Calculated properties

Within binary-encounter-Bethe (BEB) theory on G0W0 levels//ωB97X-D3(BJ), gaseous NbCl5(PH3) (name: pentachloro(phosphine)niobium) (remark: not checked against measurements) is found to have an electron-impact ionization rate constant (Maxwellian EEDF, T_e = 2 eV) of 5.8e-16 m³/s, an electron-impact ionization rate constant (Maxwellian EEDF, T_e = 3 eV) of 5.5e-15 m³/s, an electron-impact ionization rate constant (Maxwellian EEDF, T_e = 5 eV) of 3.8e-14 m³/s and an electron-impact ionization rate constant (Maxwellian EEDF, T_e = 10 eV) of 2e-13 m³/s.

gaseous Mo(acac)2 (name: bis(acetylacetonato)molybdenum) was studied in binary-encounter-Bethe (BEB) theory on G0W0 levels//ωB97X-D3(BJ) (remark: not checked against measurements), where its electron-impact ionization rate constant (Maxwellian EEDF, T_e = 2 eV) equals 2.1e-15 m³/s, its electron-impact ionization rate constant (Maxwellian EEDF, T_e = 3 eV) equals 1.2e-14 m³/s, its electron-impact ionization rate constant (Maxwellian EEDF, T_e = 5 eV) equals 6.2e-14 m³/s and its electron-impact ionization rate constant (Maxwellian EEDF, T_e = 10 eV) equals 2.8e-13 m³/s.

gaseous BF2(OH) (name: difluoro(hydroxy)borane) was studied in binary-encounter-Bethe (BEB) theory on G0W0 levels//ωB97X-D3(BJ) (remark: not checked against measurements), where its electron-impact ionization rate constant (Maxwellian EEDF, T_e = 2 eV) equals 1.4e-17 m³/s, its electron-impact ionization rate constant (Maxwellian EEDF, T_e = 3 eV) equals 2.4e-16 m³/s, its electron-impact ionization rate constant (Maxwellian EEDF, T_e = 5 eV) equals 2.8e-15 m³/s and its electron-impact ionization rate constant (Maxwellian EEDF, T_e = 10 eV) equals 2.3e-14 m³/s.

gaseous ZnCl2(thf) (name: dichloro(tetrahydrofuran)zinc) was studied in binary-encounter-Bethe (BEB) theory on G0W0 levels//ωB97X-D3(BJ) (remark: not checked against measurements), where its electron-impact ionization rate constant (Maxwellian EEDF, T_e = 2 eV) equals 3.7e-16 m³/s, its electron-impact ionization rate constant (Maxwellian EEDF, T_e = 3 eV) equals 3.5e-15 m³/s, its electron-impact ionization rate constant (Maxwellian EEDF, T_e = 5 eV) equals 2.5e-14 m³/s and its electron-impact ionization rate constant (Maxwellian EEDF, T_e = 10 eV) equals 1.4e-13 m³/s.

gaseous NiCl (name: nickel monochloride) was studied in binary-encounter-Bethe (BEB) theory on G0W0 levels//ωB97X-D3(BJ) (remark: not checked against measurements; an electronic state is unsure), where its electron-impact ionization rate constant (Maxwellian EEDF, T_e = 2 eV) equals 2.9e-16 m³/s, its electron-impact ionization rate constant (Maxwellian EEDF, T_e = 3 eV) equals 2e-15 m³/s, its electron-impact ionization rate constant (Maxwellian EEDF, T_e = 5 eV) equals 1.1e-14 m³/s and its electron-impact ionization rate constant (Maxwellian EEDF, T_e = 10 eV) equals 5.3e-14 m³/s.

Within binary-encounter-Bethe (BEB) theory on G0W0 levels//ωB97X-D3(BJ), gaseous BH2(OH) (name: hydroxyborane) (remark: not checked against measurements) is found to have an electron-impact ionization rate constant (Maxwellian EEDF, T_e = 2 eV) of 4e-17 m³/s, an electron-impact ionization rate constant (Maxwellian EEDF, T_e = 3 eV) of 4.8e-16 m³/s, an electron-impact ionization rate constant (Maxwellian EEDF, T_e = 5 eV) of 4.1e-15 m³/s and an electron-impact ionization rate constant (Maxwellian EEDF, T_e = 10 eV) of 2.6e-14 m³/s.

gaseous AlH3(AsH3) (name: (arsine)trihydridoaluminium) was studied in binary-encounter-Bethe (BEB) theory on G0W0 levels//ωB97X-D3(BJ) (remark: not checked against measurements), where its electron-impact ionization rate constant (Maxwellian EEDF, T_e = 2 eV) equals 3.3e-16 m³/s, its electron-impact ionization rate constant (Maxwellian EEDF, T_e = 3 eV) equals 2.8e-15 m³/s, its electron-impact ionization rate constant (Maxwellian EEDF, T_e = 5 eV) equals 1.8e-14 m³/s and its electron-impact ionization rate constant (Maxwellian EEDF, T_e = 10 eV) equals 8.4e-14 m³/s.

gaseous Sb(SiMe3) (name: (trimethylsilyl)antimony) was studied in binary-encounter-Bethe (BEB) theory on G0W0 levels//ωB97X-D3(BJ) (remark: not checked against measurements), where its electron-impact ionization rate constant (Maxwellian EEDF, T_e = 2 eV) equals 1.2e-15 m³/s, its electron-impact ionization rate constant (Maxwellian EEDF, T_e = 3 eV) equals 7.2e-15 m³/s, its electron-impact ionization rate constant (Maxwellian EEDF, T_e = 5 eV) equals 3.7e-14 m³/s and its electron-impact ionization rate constant (Maxwellian EEDF, T_e = 10 eV) equals 1.6e-13 m³/s.

Within binary-encounter-Bethe (BEB) theory on G0W0 levels//ωB97X-D3(BJ), gaseous Si(allyl)Cl3 (name: (allyl)trichlorosilane) (remark: not checked against measurements) is found to have an electron-impact ionization rate constant (Maxwellian EEDF, T_e = 2 eV) of 3.6e-16 m³/s, an electron-impact ionization rate constant (Maxwellian EEDF, T_e = 3 eV) of 3.4e-15 m³/s, an electron-impact ionization rate constant (Maxwellian EEDF, T_e = 5 eV) of 2.5e-14 m³/s and an electron-impact ionization rate constant (Maxwellian EEDF, T_e = 10 eV) of 1.4e-13 m³/s.

Within binary-encounter-Bethe (BEB) theory on G0W0 levels//ωB97X-D3(BJ), gaseous MoCl(NH2) (name: amidochloromolybdenum) (remark: not checked against measurements) is found to have an electron-impact ionization rate constant (Maxwellian EEDF, T_e = 2 eV) of 6.8e-16 m³/s, an electron-impact ionization rate constant (Maxwellian EEDF, T_e = 3 eV) of 4.5e-15 m³/s, an electron-impact ionization rate constant (Maxwellian EEDF, T_e = 5 eV) of 2.4e-14 m³/s and an electron-impact ionization rate constant (Maxwellian EEDF, T_e = 10 eV) of 1.1e-13 m³/s.

Within binary-encounter-Bethe (BEB) theory on G0W0 levels//ωB97X-D3(BJ), gaseous SiMe(NMe2)2 (name: bis(dimethylamido)(methyl)silicon) (remark: not checked against measurements) is found to have an electron-impact ionization rate constant (Maxwellian EEDF, T_e = 2 eV) of 1.2e-15 m³/s, an electron-impact ionization rate constant (Maxwellian EEDF, T_e = 3 eV) of 7.1e-15 m³/s, an electron-impact ionization rate constant (Maxwellian EEDF, T_e = 5 eV) of 3.8e-14 m³/s and an electron-impact ionization rate constant (Maxwellian EEDF, T_e = 10 eV) of 1.8e-13 m³/s.

gaseous ReO2F3 (name: trifluorodioxorhenium) was studied in binary-encounter-Bethe (BEB) theory on G0W0 levels//ωB97X-D3(BJ) (remark: not checked against measurements), where its electron-impact ionization rate constant (Maxwellian EEDF, T_e = 2 eV) equals 3.1e-17 m³/s, its electron-impact ionization rate constant (Maxwellian EEDF, T_e = 3 eV) equals 5.2e-16 m³/s, its electron-impact ionization rate constant (Maxwellian EEDF, T_e = 5 eV) equals 5.8e-15 m³/s and its electron-impact ionization rate constant (Maxwellian EEDF, T_e = 10 eV) equals 4.5e-14 m³/s.

gaseous Ni(allyl) (name: (allyl)nickel) was studied in binary-encounter-Bethe (BEB) theory on Hartree-Fock orbitals with an ωB97M-V threshold (remark: not checked against measurements; its ionization threshold is unsure), where its electron-impact ionization rate constant (Maxwellian EEDF, T_e = 2 eV) equals 7.9e-16 m³/s, its electron-impact ionization rate constant (Maxwellian EEDF, T_e = 3 eV) equals 4e-15 m³/s and its electron-impact ionization rate constant (Maxwellian EEDF, T_e = 5 eV) equals 1.9e-14 m³/s.

Within binary-encounter-Bethe (BEB) theory on G0W0 levels//ωB97X-D3(BJ), gaseous PhCN (name: benzonitrile) (remark: not checked against measurements) is found to have an electron-impact ionization rate constant (Maxwellian EEDF, T_e = 2 eV) of 3.4e-16 m³/s, an electron-impact ionization rate constant (Maxwellian EEDF, T_e = 3 eV) of 2.9e-15 m³/s, an electron-impact ionization rate constant (Maxwellian EEDF, T_e = 5 eV) of 2e-14 m³/s and an electron-impact ionization rate constant (Maxwellian EEDF, T_e = 10 eV) of 1.1e-13 m³/s.

gaseous Mo(NtBu)2(NH2) (name: amidobis(tert-butylimido)molybdenum) was studied in binary-encounter-Bethe (BEB) theory on G0W0 levels//ωB97X-D3(BJ) (remark: not checked against measurements), where its electron-impact ionization rate constant (Maxwellian EEDF, T_e = 2 eV) equals 1.4e-15 m³/s, its electron-impact ionization rate constant (Maxwellian EEDF, T_e = 3 eV) equals 9.4e-15 m³/s, its electron-impact ionization rate constant (Maxwellian EEDF, T_e = 5 eV) equals 5.5e-14 m³/s and its electron-impact ionization rate constant (Maxwellian EEDF, T_e = 10 eV) equals 2.7e-13 m³/s.

gaseous Sb(OEt)2 (name: diethoxoantimony) was studied in binary-encounter-Bethe (BEB) theory on G0W0 levels//ωB97X-D3(BJ) (remark: not checked against measurements), where its electron-impact ionization rate constant (Maxwellian EEDF, T_e = 2 eV) equals 7e-16 m³/s, its electron-impact ionization rate constant (Maxwellian EEDF, T_e = 3 eV) equals 4.7e-15 m³/s, its electron-impact ionization rate constant (Maxwellian EEDF, T_e = 5 eV) equals 2.8e-14 m³/s and its electron-impact ionization rate constant (Maxwellian EEDF, T_e = 10 eV) equals 1.4e-13 m³/s.

gaseous Zr(NHMe)4 (name: tetrakis(methylamido)zirconium) was studied in binary-encounter-Bethe (BEB) theory on G0W0 levels//ωB97X-D3(BJ) (remark: not checked against measurements), where its electron-impact ionization rate constant (Maxwellian EEDF, T_e = 2 eV) equals 1.4e-15 m³/s, its electron-impact ionization rate constant (Maxwellian EEDF, T_e = 3 eV) equals 8.7e-15 m³/s, its electron-impact ionization rate constant (Maxwellian EEDF, T_e = 5 eV) equals 4.8e-14 m³/s and its electron-impact ionization rate constant (Maxwellian EEDF, T_e = 10 eV) equals 2.2e-13 m³/s.

gaseous Ga(NCO)2 (name: bis(isocyanato)gallium) was studied in binary-encounter-Bethe (BEB) theory on G0W0 levels//ωB97X-D3(BJ) (remark: not checked against measurements), where its electron-impact ionization rate constant (Maxwellian EEDF, T_e = 2 eV) equals 2.1e-16 m³/s, its electron-impact ionization rate constant (Maxwellian EEDF, T_e = 3 eV) equals 1.8e-15 m³/s, its electron-impact ionization rate constant (Maxwellian EEDF, T_e = 5 eV) equals 1.3e-14 m³/s and its electron-impact ionization rate constant (Maxwellian EEDF, T_e = 10 eV) equals 7.1e-14 m³/s.

gaseous In(hfac) (name: (hexafluoroacetylacetonato)indium) was studied in binary-encounter-Bethe (BEB) theory on Hartree-Fock orbitals with an ωB97M-V threshold (remark: not checked against measurements), where its electron-impact ionization rate constant (Maxwellian EEDF, T_e = 2 eV) equals 3.3e-16 m³/s and its electron-impact ionization rate constant (Maxwellian EEDF, T_e = 3 eV) equals 2.5e-15 m³/s.

Within binary-encounter-Bethe (BEB) theory on Hartree-Fock orbitals with an ωB97M-V threshold, gaseous TiPh(OMe)3 (name: trimethoxo(phenyl)titanium) (remark: not checked against measurements) is found to have an electron-impact ionization rate constant (Maxwellian EEDF, T_e = 2 eV) of 8.9e-16 m³/s, an electron-impact ionization rate constant (Maxwellian EEDF, T_e = 3 eV) of 6.1e-15 m³/s, an electron-impact ionization rate constant (Maxwellian EEDF, T_e = 5 eV) of 3.7e-14 m³/s and an electron-impact ionization rate constant (Maxwellian EEDF, T_e = 10 eV) of 1.9e-13 m³/s.

Within binary-encounter-Bethe (BEB) theory on Hartree-Fock orbitals with an ωB97M-V threshold, gaseous V(NH2)3 (name: triamidovanadium) (remark: not checked against measurements) is found to have an electron-impact ionization rate constant (Maxwellian EEDF, T_e = 2 eV) of 4.2e-16 m³/s.

Within binary-encounter-Bethe (BEB) theory on G0W0 levels//ωB97X-D3(BJ), gaseous Te(NCO)2 (name: bis(isocyanato)tellurium) (remark: not checked against measurements) is found to have an electron-impact ionization rate constant (Maxwellian EEDF, T_e = 2 eV) of 4.3e-16 m³/s, an electron-impact ionization rate constant (Maxwellian EEDF, T_e = 3 eV) of 3e-15 m³/s, an electron-impact ionization rate constant (Maxwellian EEDF, T_e = 5 eV) of 1.8e-14 m³/s and an electron-impact ionization rate constant (Maxwellian EEDF, T_e = 10 eV) of 9.2e-14 m³/s.

Within binary-encounter-Bethe (BEB) theory on G0W0 levels//ωB97X-D3(BJ), gaseous Nb(NtBu)(OH)2 (name: (tert-butylimido)dihydroxoniobium) (remark: not checked against measurements) is found to have an electron-impact ionization rate constant (Maxwellian EEDF, T_e = 2 eV) of 8.9e-16 m³/s, an electron-impact ionization rate constant (Maxwellian EEDF, T_e = 3 eV) of 5.9e-15 m³/s, an electron-impact ionization rate constant (Maxwellian EEDF, T_e = 5 eV) of 3.5e-14 m³/s and an electron-impact ionization rate constant (Maxwellian EEDF, T_e = 10 eV) of 1.7e-13 m³/s.

gaseous IrMeF (name: fluoro(methyl)iridium) was studied in binary-encounter-Bethe (BEB) theory on Hartree-Fock orbitals with an ωB97M-V threshold (remark: not checked against measurements; a ground state's spin is unsure), where its electron-impact ionization rate constant (Maxwellian EEDF, T_e = 2 eV) equals 2.2e-16 m³/s and its electron-impact ionization rate constant (Maxwellian EEDF, T_e = 3 eV) equals 1.8e-15 m³/s.